According to HSE06-D3(BJ)//r2SCAN+rVV10, the reaction O-H* + HfI4 → O-HfI3* + HI at a full inhibitor layer of acetic acid (bound by AcOH + OH* → C2H3O2* + H2O; 3.4 per nm²), less one molecule per cell, on amorphous SiO2 with 4.1×10¹⁴ OH/cm² (1.45 nm² cell) (remark: not checked against measurements; an unconfirmed saddle; one patch of a glass that a learned potential made; the slab has a lower form) has a ΔE‡ relative to the separated reactants of -1.00 eV, an ETS − EIS, with the adsorbed state as initial state (IS) of 0.58 eV and a ΔE‡ shift of the TS level by the inhibitor (inhibited − uninhibited, best site on each) of -0.06 eV.
At the rev-vdW-DF2//r2SCAN+rVV10 level, the reaction WF6 → WF5* + F* on amorphous HfO2 with 6.7×10¹⁴ OH/cm² (1.19 nm² cell) (remark: r2SCAN+rVV10 missed its lab check on barriers; a higher saddle may lie on the way; one patch of a glass that a learned potential made; other bonds change too) shows a ΔE‡ relative to the separated reactants of -1.30 eV.
At the rev-vdW-DF2//r2SCAN+rVV10 level, the reaction N-[C4H8O]* + RuCp2 → N-Ru(C5H5)* + [C4H8O]C5H5* (RuCp2 = bis(cyclopentadienyl)ruthenium) at a full inhibitor layer of butanal (bound by butanal → C4H8O*; 0.9 per nm²) on amorphous Si3N4 with 4.3 NH2 and 4.3 NH per nm² (1.16 nm² cell) (remark: not checked against measurements; a higher saddle may lie on the way; from a constrained structure, not a true saddle; its edge-sharing tetrahedra may be unusually reactive; one patch of a glass that a learned potential made; the slab has a lower form) shows a ΔE‡ relative to the separated reactants of 2.94 eV and an ETS − EIS, with the adsorbed state as initial state (IS) of 3.74 eV.
According to rev-vdW-DF2//r2SCAN+rVV10, the reaction Hf(NMe2)4 → Hf(NMe2)3* + NMe2* (Hf(NMe2)4 = tetrakis(dimethylamido)hafnium) at a full inhibitor layer of 2,2,6,6-tetramethyl-3,5-heptanedione (enol) (bound by Hthd → C11H19O2* + ½ H2; 1.9 per nm²) on Ru (0001), bare (1.57 nm² cell) (remark: not checked against measurements; from a constrained structure, not a true saddle) has a ΔE‡ relative to the separated reactants of 4.61 eV, an ETS − EIS, with the adsorbed state as initial state (IS) of 5.17 eV and a ΔE‡ shift of the TS level by the inhibitor (inhibited − uninhibited, best site on each) of 7.17 eV.